DFT results

Y3RuGa3Ge2 (P-62m), (10-10) surface, 6.0 Å film
functional: PBEsol
surface formation energy: 1.35 J/m^2

ordered PdTe1.25S0.75 (P3m1), neutral tellurium vacancy (VTe) (site 2 of 5), 36-atom simulation cell
functional: r²SCAN+rVV10
density of states within about 0.4 eV of the Fermi energy: 0.397 states/eV per atom

Sc5MgSe6 (C2/m)
functional: PBEsol
remark: without LO-TO splitting
highest optical phonon frequency at Γ: 255 1/cm

Cd8SeS3Te4 (Pm)
functional: Stillinger-Weber (force field)
GH: 25.50 GPa
Hill-averaged Young's modulus: 65.06 GPa
largest normal-mode wavenumber at the simulation cell's Brillouin-zone center: 347.2 1/cm
mixing enthalpy with respect to R3m Cd2SeTe and R3m Cd2STe: 0.827 meV atom⁻¹
ν (Hill average): 0.276
polycrystalline longitudinal sound velocity: 3.846 km s⁻¹

MoSi2-type AlAu2(101) (I4/mmm), 6.2 Å thick layer
functional: PBEsol
calculated VBM–CBM gap: 0.00 eV
observed: bulk AlAu2 (phase not stated): band gap 0 eV (metallic, no gap)

Zn2Ag2Sr(100) (P4/nmm), 8.9 Å thick layer
functional: r²SCAN
remark: doubtful
density of states within about 0.2 eV of the Fermi energy: 0.451 states/eV per atom

SnNiBa(001) (P2_13), 3.4 Å thick layer
functional: r²SCAN
remark: doubtful
workfunction: 3.32 eV

RuNb2Si2(100) (P4/mbm), 9.1 Å thick layer
functional: PBEsol
calculated VBM–CBM gap: 0.00 eV

NbN (P-62m), neutral Nb vacancy (3-fold site), 36-atom cell, N-rich
functional: PET-MAD-S 1.6 (machine-learned potential)
formation energy E_f: 2.24 eV

CuCo2Nb (Fm-3m), nickel-for-copper substitution (NiCu), substitution level 1/8
functional: PBEsol
density of states within about 0.4 eV of the Fermi energy: 0.719 states/eV per atom

double perovskite RuLa2LiO6, neutral lithium on the lanthanum site (LiLa), 40-atom simulation cell
functional: HSE06
remark: not the ground state; doubtful
calculated maximum gap around the Fermi energy: 0.480 eV

M'-gadolinium tantalate, carbon-for-oxygen substitution (CO) (3-fold site), dopant: C, 12.5%
functional: HSE06
calculated HOMO-LUMO gap: 2.090 eV
total spin moment ms of the cell: 16 μB
maximum site-projected spin moment: 6.968 μB

Mo2ZrHfSi2 (Pmn2_1)
functional: HSE06
density of states within about 0.4 eV of the Fermi energy: 0.340 states/eV per atom

Ga2InN3 (Pmn2_1), cadmium-for-indium substitution (CdIn), substitution level 1/4
functional: RS-DDH
calculated HOMO-LUMO gap: 0.000 eV

NbScC2(11-20) (P6_3/mmc), 4.8 Å thick layer
functional: HSE06
calculated VBM–CBM gap: 0.00 eV

silver sulfide (Ag2S) (Cmcm), platinum-for-silver substitution (PtAg) (6-fold site), substitution level 1/16
functional: optB86b-vdW
remark: doubtful: it includes the strain energy of another functional's geometry
ΔE_sub: 0.78 eV